With r²SCAN, we obtain for V6PdPt [Pm-3] a 3d orbital population per V atom (occupied states) of 3.9, a DOS-weighted average of E − E$_{F}$ over occupied V 3d states of -1.72 eV, a 4d orbital population per Pd atom (occupied states) of 9.1, a DOS-weighted average of E − E$_{F}$ over occupied Pd 4d states of -4.45 eV, a 5d orbital population per Pt atom (occupied states) of 8.8 and a DOS-weighted average of E − E$_{F}$ over occupied Pt 5d states of -4.82 eV.
With r²SCAN, we obtain for LaYPd$_{2}$In$_{4}$ [#38] an absorption cross section per unit volume of a small sphere in water from 400 to 700 nm of 17 μm²/μm³ and an absorption cross section per unit volume of a small sphere in water from 700 to 1350 nm of 5.6 μm²/μm³.
With r2SCAN+rVV10, we obtain for PbHSe [P21/c] a mean Bader atomic volume of lead of 29.0 Å3, a mean Bader atomic volume of hydrogen of 9.2 Å3 and a mean Bader atomic volume of selenium of 34.8 Å3.
With r²SCAN, we obtain for Y$_{5}$IrS$_{4}$ [#139] a K$_{0}$ of 92 GPa.
Calculations on Lu$_{5}$As$_{2}$O$_{10}$Cl [#12] with r²SCAN yield a hole effective mass at 8 degrees from the crystallographic a direction of 1.4 mₑ, a m$_{h}$* (8° from c*) of 10 mₑ and a m$_{h}$* along b of 12 mₑ.
With r2SCAN shifted to the HSE06 gap, we obtain for trirutile-type lithium hexafluorotitanate a refractive index for 589 nm light polarised normal to the c axis of 1.56 and an index of refraction along c at a wavelength of 589 nm of 1.59.
Calculations on LaOsRhB$_{2}$ [#22] with r²SCAN yield a 4d orbital population per Rh atom (occupied states) of 8.1, a DOS-weighted average of E − E$_{F}$ over occupied Rh 4d states of -3.27 eV, a 2p orbital population per B atom (occupied states) of 2.4 and a DOS-weighted average of E − E$_{F}$ over occupied B 2p states of -3.73 eV.
With r²SCAN, we obtain for KBC9N3F5 [P21/c] a ∂E$_{g}$/∂p of 2.2 meV/GPa, a calculated hydrostatic deformation potential of the gap (dE_g/dlnV) of -0.02 eV, a calculated hydrostatic deformation potential of the lowest direct gap (dE/d ln V) of -0.02 eV and an inverse volume compressibility of 10.4 GPa.
With r2SCAN+rVV10, we obtain for La$_{3}$SnSb [#65] a DOS(E$_{F}$) (with SOC) of 0.35 per eV per atom.
With r²SCAN, we obtain for Nb3ZnC [Cmcm] a ⟨q$_{Bader}$⟩(Nb) of 1.00 e, a ⟨q$_{Bader}$⟩(Zn) of -1.07 e and a ⟨q$_{Bader}$⟩(C) of -1.95 e.
Calculations on Ca$_{2}$Fe$_{5}$B$_{4}$ [#69] with r²SCAN yield an absorption cross section per unit volume of a small sphere in water from 400 to 700 nm of 15 μm²/μm³ and an absorption cross section per unit volume of a small sphere in water from 700 to 1350 nm of 5.4 μm²/μm³.
Calculations on CsUVBr$_{6}$ [#149] with r2SCAN+U+rVV10 yield a magnetic moment of 0.7 Bohr magnetons per atom.
Calculations on YSc$_{6}$Se$_{8}$ [#225] with r²SCAN yield a lightness in the CIE L*a*b* color space of 36, a CIELAB red-green coordinate a* of 12, a b* of -31 and a CIE 1976 a,b chroma of 33.
With r²SCAN, we obtain for mu-Nb$_{6}$Fe$_{7}$ a volume per atom of 14 Å^3/atom.
With r2SCAN+rVV10 shifted to the HSE06 gap, we obtain for WMoTe$_{2}$Se$_{2}$ [#187] a refractive index for 589 nm light polarised normal to the c axis of 4.82 and an index of refraction along c at a wavelength of 589 nm of 3.80.
With r2SCAN+rVV10, we obtain for BiIn3Te2 [I4/mmm] a K$_{0}$ of 50 GPa.